First-principles data

Within PBEsol, a ZrMo₂SiC₄(11-20) slab (space group P3m1, #156) (6.8 Å film) is found to have a surface energy of 2.2 J/m2. The (001) surface plane of CsBH₄ (cesium borohydride) (space group F-43m, #216) (14.4 Å film) was studied in LDA, where its surface energy equals 0.2 J/m2. a LaScSe₂(11-20) slab (space group R-3m, #166) (7.9 Å film) was studied in HSE06 (remark: doubtful: it includes the strain energy of another functional's geometry), where its surface energy equals 0.9 J/m2. The (110) surface of MgPtAgGa (space group F-43m) (6.7 Å film) was studied in PET-OMAD-S (machine-learned potential), where its surface energy equals 0.9 J/m2. a Zr₂RhAu₆(010) slab (space group C2/m, #12) (3.8 Å film) was studied in PBEsol, where its surface energy equals 1.6 J/m2. The (110) surface of TaPd2Cu (space group P4/mmm) (10.0 Å film) was studied in MACE-MPA-0 (machine-learned potential), where its surface energy equals 1.8 J/m2. Within PBEsol, a Ga₅AlP₄As₂(010) slab (space group Cm, #8) (5.8 Å film) is found to have a surface energy of 0.8 J/m2. Within r²SCAN+rVV10, a La₈AgSn₂(100) slab (space group C2/m, #12) (9.4 Å film) is found to have a surface energy of 1.0 J/m2. an AgSnInSe₃(110) slab (space group Cmcm, #63) (11.3 Å film) was studied in LDA (remark: doubtful: it includes the strain energy of another functional's geometry), where its surface energy equals 0.5 J/m2. Within PET-MAD-S 1.6+D3(BJ) (machine-learned potential), the (010) surface plane of CsBF₄ (cesium tetrafluoroborate) (space group Pnma, #62) (8.7 Å film) is found to have a surface energy of 0.3 J/m2. Within HISS, a ScInAlN₃(010) slab (space group C2/c, #15) (9.3 Å film) (remark: doubtful: it includes the strain energy of another functional's geometry) is found to have a surface energy of 2.5 J/m2. Within LDA, a Mg₂TaPt₃(101) slab (space group P4/mmm, #123) (11.1 Å film) (remark: doubtful: it includes the strain energy of another functional's geometry) is found to have a surface energy of 2.2 J/m2.